First-principles data

| formula | symmetry | theory | result |
|---|---|---|---|
| La₂CuSn₃ | Fmmm, orthorhombic | r2SCAN | states at Fermi level with spin-orbit coupling 0.36 per eV per atom |
| Ba₈IrIn₂ | C2/m, monoclinic | r2SCAN | states at Fermi level with spin-orbit coupling 0.76 per eV per atom |
| Au₂CuGe | P4/mmm, tetragonal | r2SCAN | states at Fermi level with spin-orbit coupling 0.30 per eV per atom |
| YPt₈P₂ | C2/m, monoclinic | r2SCAN | states at Fermi level with spin-orbit coupling 0.42 per eV per atom; cohesive energy with spin-orbit coupling 5.40 eV/atom |
| Ti₂WIn | P4/mmm, tetragonal | r2SCAN | states at Fermi level with spin-orbit coupling 0.62 per eV per atom |
| MgZrIrGa | F-43m, cubic | r2SCAN | states at Fermi level with spin-orbit coupling 0.34 per eV per atom |
| MgZrPtCu | F-43m, cubic | r2SCAN | states at Fermi level with spin-orbit coupling 0.61 per eV per atom; cohesive energy with spin-orbit coupling 4.72 eV/atom |
| YPd₂Sn | P6₃/mmc, hexagonal | r2SCAN | states at Fermi level with spin-orbit coupling 0.46 per eV per atom |
| Mg₈Sn₂Bi | C2/m, monoclinic | r2SCAN | states at Fermi level with spin-orbit coupling 0.29 per eV per atom |
| PbFeO3 | R-3 | r2SCAN+U | states at Fermi level with spin-orbit coupling 0.15 per eV per atom |
| RhTi2Te4 | C2/m | r2SCAN | states at Fermi level with spin-orbit coupling 0.47 per eV per atom |
| Y₆IrTe₂ | P-62m, hexagonal | r2SCAN+rVV10 | states at Fermi level with spin-orbit coupling 0.89 per eV per atom |